Computed values

Q: What does HISS + transition-state theory with r²SCAN prefactors give for an O vacancy in amorphous In-Si-Zn oxide (In:Si:Zn = 3:1:2) (mean over sites) (remark: a learned potential made the glass; not checked against measurements)?
A: The log10 of the lowest-barrier hop's rate per second (charge +2, the vacancy moves, at 100 °C) is 2.2, the log10 of the lowest-barrier hop's rate per second (charge +2, the vacancy moves, at 250 °C) is 5.4 and the log10 of the lowest-barrier hop's rate per second (charge +2, the vacancy moves, at 400 °C) is 7.1.

Task: estimate the HSE06 + transition-state theory with r²SCAN prefactors result for H_i defect in amorphous In-W oxide, cation ratio In:W = 5:1 (mean over sites) (remark: a learned potential made the glass; not checked against measurements; leaves out hops that are too fast for the theory, which lowers the mean).
Answer: log10 of the lowest-barrier hop's rate per second (charge +1, the proton moves to another O, at 250 °C) 5.5 and log10 of the lowest-barrier hop's rate per second (charge +1, the proton moves to another O, at 400 °C) 7.1

Q: What does HISS + transition-state theory with r²SCAN prefactors give for interstitial O in amorphous In-Zn oxide (In:Zn = 1:1) (mean over sites) (remark: a learned potential made the glass; not checked against measurements; it may sooner change its charge at most sites; a lower hop is often missed)?
A: The log10 of the lowest-barrier hop's rate per second (charge -2, the spare oxide ion moves on, at 100 °C) is 2.5, the log10 of the lowest-barrier hop's rate per second (charge -2, the spare oxide ion moves on, at 250 °C) is 5.4 and the log10 of the lowest-barrier hop's rate per second (charge -2, the spare oxide ion moves on, at 400 °C) is 7.1.

Task: estimate the DD-PBE0 + transition-state theory with r²SCAN prefactors result for an O vacancy occupied by two H in amorphous In-Zn oxide with In:Zn = 1:2 (mean over sites) (remark: a learned potential made the glass; not checked against measurements).
Answer: log10 of the lowest-barrier hop's rate per second (charge 0, H moves among the metals, at 100 °C) 4.3, log10 of the lowest-barrier hop's rate per second (charge 0, H moves among the metals, at 250 °C) 6.9 and log10 of the lowest-barrier hop's rate per second (charge 0, H moves among the metals, at 400 °C) 8.3

Task: estimate the DD-PBE0 + transition-state theory with r²SCAN prefactors result for a-InGaZnO4 (cooled at 270 K/ps) with interstitial O (mean over sites) (remark: a learned potential made the glass; not checked against measurements; it may sooner change its charge at some sites; a lower hop is often missed).
Answer: log10 of the lowest-barrier hop's rate per second (charge -2, the spare oxide ion moves on, at 100 °C) 1.9, log10 of the lowest-barrier hop's rate per second (charge -2, the spare oxide ion moves on, at 250 °C) 5.0 and log10 of the lowest-barrier hop's rate per second (charge -2, the spare oxide ion moves on, at 400 °C) 6.7

Q: What does HSE06 + transition-state theory with r²SCAN prefactors give for interstitial F in amorphous In-Ga oxide (In:Ga = 1:2) (mean over sites) (remark: a learned potential made the glass; not checked against measurements; a lower hop is often missed; one hop doesn't show how mobile it is)?
A: The log10 of the lowest-barrier hop's rate per second (charge -1, F moves to another place, at 100 °C) is -1.6, the log10 of the lowest-barrier hop's rate per second (charge -1, F moves to another place, at 250 °C) is 2.6 and the log10 of the lowest-barrier hop's rate per second (charge -1, F moves to another place, at 400 °C) is 4.9.

Task: estimate the HSE06 + transition-state theory with r²SCAN prefactors result for interstitial H in a non-crystalline In-Ga-Zn mixed oxide (In:Ga:Zn = 2:2:1 by moles of metal) (mean over sites) (remark: a learned potential made the glass; not checked against measurements; leaves out hops that are too fast for the theory, which lowers the mean).
Answer: log10 of the lowest-barrier hop's rate per second (charge +1, the proton moves to another O, at 250 °C) 7.2 and log10 of the lowest-barrier hop's rate per second (charge +1, the proton moves to another O, at 400 °C) 8.5

Q: What does HSE06 + transition-state theory with r²SCAN prefactors give for an O vacancy holding one H in amorphous In-Sb oxide (In:Sb = 5:1) (mean over sites) (remark: a learned potential made the glass; not checked against measurements; in r2SCAN it would probably ionise first at some sites)?
A: The log10 of the lowest-barrier hop's rate per second (charge +1, H moves among the metals, at 100 °C) is -9.6, the log10 of the lowest-barrier hop's rate per second (charge +1, H moves among the metals, at 250 °C) is -3.0 and the log10 of the lowest-barrier hop's rate per second (charge +1, H moves among the metals, at 400 °C) is 0.7.

Task: estimate the DD-PBE0 + transition-state theory with r²SCAN prefactors result for oxygen vacancy (V_O) in amorphous gallium tin zinc oxide with Ga:Sn:Zn = 1:2:4 (mean over sites) (remark: a learned potential made the glass; not checked against measurements).
Answer: log10 of the lowest-barrier hop's rate per second (charge +2, the vacancy moves, at 100 °C) 4.3, log10 of the lowest-barrier hop's rate per second (charge +2, the vacancy moves, at 250 °C) 6.9 and log10 of the lowest-barrier hop's rate per second (charge +2, the vacancy moves, at 400 °C) 8.3

Q: What does HSE06 + transition-state theory with r²SCAN prefactors give for H_i defect in amorphous In-Y oxide, cation ratio In:Y = 5:1 (mean over sites) (remark: a learned potential made the glass; not checked against measurements; only 4 of 12 sites gave a value; a larger cell would probably lower r2SCAN's barrier at some sites)?
A: The log10 of the lowest-barrier hop's rate per second (charge -1, from H on metal to a hydroxyl, at 100 °C) is 0.4, the log10 of the lowest-barrier hop's rate per second (charge -1, from H on metal to a hydroxyl, at 250 °C) is 4.1 and the log10 of the lowest-barrier hop's rate per second (charge -1, from H on metal to a hydroxyl, at 400 °C) is 6.2.

Task: estimate the HISS + transition-state theory with r²SCAN prefactors result for an O vacancy holding one H in amorphous In-Zn oxide (In:Zn = 1:5) (mean over sites) (remark: a learned potential made the glass; not checked against measurements).
Answer: log10 of the lowest-barrier hop's rate per second (charge +1, H moves among the metals, at 250 °C) 0.8

Task: estimate the HSE06 (relaxed in HSE06) + transition-state theory with r²SCAN prefactors result for H_i defect in amorphous In-Sc oxide, cation ratio In:Sc = 5:1 (mean over sites) (remark: a learned potential made the glass; not checked against measurements; in r2SCAN it would probably ionise first at some sites).
Answer: log10 of the lowest-barrier hop's rate per second (charge -1, H moves among the metals, at 100 °C) 2.5, log10 of the lowest-barrier hop's rate per second (charge -1, H moves among the metals, at 250 °C) 5.5 and log10 of the lowest-barrier hop's rate per second (charge -1, H moves among the metals, at 400 °C) 7.2